Computed values

cubic BaSnO3 [Pm-3m, #221], Ba self-interstitial (Ba_i) | r²SCAN with HSE06 band edges (remark: further charges may be stable) | (2+/+) charge transition level above the VBM 2.48 eV | (2+/+) charge transition level below the CBM 0.03 eV
beta-Si3N4 [P6_3/m, #176], defect pair of O replacing N and C replacing N (ON–CN) | r2SCAN (remark: the host may rearrange around C_N–O_N(-2)) | (0/2−) charge transition level above the VBM 3.90 eV
Ca2Ge3O8 [C2/m], interstitial Ge | r²SCAN with HSE06 band edges (remark: further charges may be stable) | (+/2−) charge transition level above the VBM 4.18 eV | (+/2−) charge transition level below the CBM 0.88 eV
tilasite (CaMg(AsO4)F), O on the F site (OF) | HSE06 | (3+/2+) charge transition level above the VBM 0.17 eV | (3+/2+) charge transition level below the CBM 6.15 eV | (0/−) charge transition level above the VBM 3.27 eV | (0/−) charge transition level below the CBM 3.05 eV
monoclinic RbTaO3, vanadium replacing Ta, site 4i at 0.26 0 0.7 | DD-RSH-CAM | (−/2−) charge transition level above the VBM 5.18 eV | (−/2−) charge transition level below the CBM 1.82 eV
tetradymite (Bi2Te2S) [R-3m], Bi vacancy | HSE06 | (3+/+) charge transition level above the VBM 0.10 eV | (3+/+) charge transition level below the CBM 0.68 eV | (+/3−) charge transition level above the VBM 0.46 eV | (+/3−) charge transition level below the CBM 0.32 eV
AlSb [F-43m], Ti on Al's site | DD-RSH-CAM | (0/−) charge transition level above the VBM 0.88 eV | (0/−) charge transition level below the CBM 0.92 eV
rhombohedral LaAlO3 [R-3c], vacancy of Al next to a vacancy of O | PBE0 (remark: a level of v_Al–v_O may be missing) | (−/2−) charge transition level above the VBM 4.68 eV | (2−/3−) charge transition level above the VBM 5.10 eV
CdGeN2 [Pna21], Ge on Cd's site | r²SCAN with HSE06 band edges (remark: further charges may be stable) | (2+/+) charge transition level above the VBM 2.19 eV
PtS2 [R-3m, #166], Li interstitial defect (Li_i) | DD-RSH-CAM (remark: further charges may be stable) | (+/0) charge transition level above the VBM 1.92 eV | (+/0) charge transition level below the CBM 0.23 eV
CoSbS3 [Pnma, #62], H interstitial defect (H_i) | DD-RSH-CAM | (+/0) charge transition level above the VBM 0.19 eV | (+/0) charge transition level below the CBM 0.91 eV
half-Heusler YNiSb, Y vacancy defect (VY) | HSE06 | (0/−) charge transition level above the VBM 0.28 eV | (0/−) charge transition level below the CBM 0.16 eV
Ca2Sn [Pnma], Sn vacancy | DD-RSH-CAM (remark: further charges may be stable) | (2+/+) charge transition level above the VBM 0.07 eV | (2+/+) charge transition level below the CBM 0.26 eV | (+/0) charge transition level above the VBM 0.29 eV | (+/0) charge transition level below the CBM 0.03 eV
CdSb-type ZnAs, N replacing As (NAs) | HSE06 | (0/2−) charge transition level above the VBM 0.84 eV | (0/2−) charge transition level below the CBM 0.06 eV
LiNbO3-type MgTiO3 [R3c, #161], Ti self-interstitial (Ti_i) | DD-RSH-CAM | (4+/3+) charge transition level above the VBM 4.09 eV | (4+/3+) charge transition level below the CBM 2.37 eV
amorphous Al2O3, Bi on Al's site, mean over sites | r2SCAN (remark: the same calculation in HSE06 failed its lab check; a learned potential made the glass) | (2+/+) charge transition level above the VBM -0.06 eV | (2+/0) charge transition level above the VBM 0.08 eV
Cu2GaAlSe4 [I-42m], F on Se's site | HSE06 | (+/0) charge transition level above the VBM 0.87 eV | (+/0) charge transition level below the CBM 0.49 eV | (0/−) charge transition level above the VBM 0.89 eV | (0/−) charge transition level below the CBM 0.48 eV
Cu2HgSiSe3S [Cm, #8], F replacing Se (FSe), site 2a at 0.64 0 0.21 | DD-RSH-CAM | (+/−) charge transition level above the VBM 1.23 eV | (+/−) charge transition level below the CBM 0.21 eV
CaSiO3-walstromite, O self-interstitial (O_i) | r²SCAN with HSE06 band edges | (2+/+) charge transition level above the VBM 0.26 eV
Na14Cd2O9 [P-3, #147], Cd self-interstitial (Cd_i) | r²SCAN with HSE06 band edges (remark: further charges may be stable) | (2+/+) charge transition level above the VBM 2.50 eV | (2+/+) charge transition level below the CBM 0.39 eV
TlPt2Se3 [P-3m1, #164], P replacing Se (PSe) | HSE06 | (0/−) charge transition level above the VBM 0.37 eV | (0/−) charge transition level below the CBM 0.62 eV
a-In–Ga–Zn–O (14.3 at.% In, 14.3 at.% Ga, 14.3 at.% Zn and 57.1 at.% O), Ni replacing Zn (NiZn), mean over sites | r2SCAN (remark: the same calculation in HSE06 failed its lab check; a learned potential made the glass) | (+/0) charge transition level above the VBM 0.61 eV
a-Al–Mg–O (28.6 at.% Al, 14.3 at.% Mg and 57.1 at.% O), Cr replacing Mg (CrMg), mean over sites | HSE06 (remark: this method failed its lab check; a learned potential made the glass; often metastable) | (3+/2+) charge transition level above the VBM 0.10 eV | (3+/2+) charge transition level below the CBM 5.07 eV | (0/−) charge transition level above the VBM 5.24 eV | (0/−) charge transition level below the CBM -0.07 eV
InNbO4 [C2/m, #12], Ti replacing Nb (TiNb) | r²SCAN with HSE06 band edges (remark: further charges may be stable) | (0/−) charge transition level above the VBM 1.16 eV